DFT results

At the DFT (r2SCAN) level, cubic perovskite thallium cadmium trifluoride shows an average electron effective mass of 0.61 mₑ.